Simulation summary

Compound & Case & Method & Remark & Result \\
\hline
slab model of the monoclinic ZrO2 (001) surface (P21/c, free-standing, 6 cation layers) & 2×1 cell, bare, doped with 2 N for O and 1 O vacancy per 54 Å² cell, dopants in the middle layers & r²SCAN+rVV10 & not checked against measurements; the doped film is only metastable & solution energy with NH3 consumed and H2O released 3.249 eV per N; doping-induced change in vacuum-level offset (absolute value) 0.15 eV \\
freestanding corundum-type Al2O3 (α phase, R-3c) nanosheet with (0001) faces and a thickness of 7 cation layers & indexed on a 4.8 × 4.8 × 13.0 Å cell, 2×2 cell, bare, doped with 2 N for O and 1 O vacancy per 78 Å² cell, dopants in the second cation layer & PBEsol on r²SCAN+rVV10 geometries & not checked against measurements; includes a move of the O vacancy to the surface & solution energy with NH3 consumed and H2O released 3.410 eV per N; change in the vacuum level difference across the slab relative to the undoped slab (surface closer to the dopants minus surface farther away) 0.86 eV \\
unsupported (001) nanosheet comprising 6 cationic layers of antipolar Pbca-Hf0.5Zr0.5O2 & indexed on a 10.0 × 5.2 × 5.1 Å cell, Hf and Zr in alternate planes, bare, doped with 2 N for O and 1 O vacancy per 53 Å² cell, dopants in the outermost cation layer & one-shot HSE06 on r²SCAN+rVV10 orbitals and geometries & not checked against measurements; includes a lasting rearrangement of the host & solution energy with NH3 consumed and H2O released 2.297 eV per N \\
substrate-free (0001) slab of 6 cation planes cut from hexagonal La2O3 (space group P-3m1) & indexed on a 3.9 × 3.9 × 6.1 Å cell, 2×2 cell, bare, doped with 2 N for O and 1 O vacancy per 53 Å² cell, dopants in the outermost cation layer & one-shot HSE06 on r²SCAN+rVV10 orbitals and geometries & not checked against measurements & solution energy with NH3 consumed and H2O released 3.480 eV per N \\
free-standing rutile (P42/mnm) SnO2(110) slab with 6 cation layers & 2×1 cell, bare, doped with 2 N for O and 1 O vacancy per 43 Å² cell, dopants in the second cation layer & LDA on r²SCAN+rVV10 geometries & not checked against measurements & solution energy with NH3 consumed and H2O released 2.722 eV per N; change in the vacuum level difference across the slab relative to the undoped slab (surface closer to the dopants minus surface farther away) 0.16 eV \\
unsupported w-ZnO(0001) film (P6_3mc, 7 cation layers) & 2×2 cell, with 2 × (OH⁻ added on the positive face and H⁺ added on the negative face), doped with 2 N for O and 1 O vacancy per 36 Å² cell, dopants in the outermost cation layer at the polarization's negative face & PBEsol on r²SCAN+rVV10 geometries & not checked against measurements & solution energy with NH3 consumed and H2O released 1.514 eV per N \\
free-standing (101)-oriented anatase TiO2 film (I41/amd, 6 cation layers thick) & 2×1 cell, bare, doped with 1 N for O and 1 F for O per 39 Å² cell, dopants in the middle layers & LDA on r²SCAN+rVV10 geometries & not checked against measurements & N doping energy relative to HF and NH3 as reactants and H2O as product 1.463 eV per N; doping-induced change in vacuum-level offset (absolute value) 0.00 eV \\